* Pb5HgO6 (space group No. 12): HSE06 computed bandgap energy 1.3 eV
* In4Ga2AlAs7 (space group No. 5), ε_biax = -1.6% in the (001) plane: r²SCAN E(ε) − E(0) 4.935 meV per atom, mean in-plane stress σ∥ (positive = tensile) -1.905 GPa
* Sc3GaO6 (space group R3): AM05 (remark: doubtful: it includes the strain energy of another functional's geometry) formation energy -3.1 eV/atom
* Zn7S2Te5 (space group No. 160): PBEsol formation energy -0.5 eV/atom
* YIn2AlN4 (space group No. 12): r²SCAN crystal density 6.855 g/cm3, average nearest-neighbor distance ⟨dNN⟩ 2.217 Å, unit-cell parameter a 10.70 Å, b 3.258 Å, lattice constant c 5.670 Å, conventional unit cell angle β 100.1 °
* SrScPt2Ga2 (space group No. 164): SevenNet-l3i5 (machine-learned potential) bulk modulus K 83 GPa
* InGeP (space group R3m): PET-OMat-S (machine-learned potential) G_VRH 17.72 GPa, polycrystalline Young's modulus (Hill) 44.91 GPa, elastic stiffness constant C11 76.26 GPa, elastic stiffness constant C12 21.49 GPa, elastic stiffness constant C13 14.31 GPa, elastic stiffness constant C33 46.93 GPa
* W2Mo (space group Cmcm): HSE06 computed bandgap energy 0.0 eV
* ordered SnSe0.8Te0.2 (space group No. 71): PBEsol average volume per atom 27 Å3/atom
* ordered In0.25Sc0.75N (space group No. 160), ε_biax = +1.2% in the (0001) plane: r²SCAN unit-cell parameter a 3.523 Å, lattice constant c 33.56 Å, crystal density 4.221 g/cm3, average nearest-neighbor distance ⟨dNN⟩ 2.115 Å, shortest center-to-vertex distance in the N coordination polyhedron 2.093 Å, maximum first-shell bond length around nitrogen 2.178 Å
* PtNiAl2 (space group No. 119): LDA formation energy -0.8 eV/atom
* BaAu2Si (space group No. 160): PBEsol+D3(BJ) D(E) averaged from about 0.2 eV below to about 0.2 eV above EF 0.531 states/eV per atom, mean Fermi speed 5.194 10⁵ m/s
* TaVP2O10 (space group No. 99): DD-RSH-CAM onset energy of strong light absorption (abs. coeff. 10/μm) 5.002 eV, R(589 nm) 9.605 %, n(589 nm) 1.898, optical extinction coefficient at a wavelength of 589 nm 0.000, n(193 nm) 2.132, optical extinction coefficient at a wavelength of 193 nm 0.629
* ScInTe3 (space group No. 36): M08-HX computed Eg^dir 3.638 eV
* LaSc4Ga5 (space group No. 123): PET-OMAD-S (machine-learned potential) formation energy -0.6 eV/atom
* Hf4InGe (space group No. 65): GAM average volume per atom 21 Å3/atom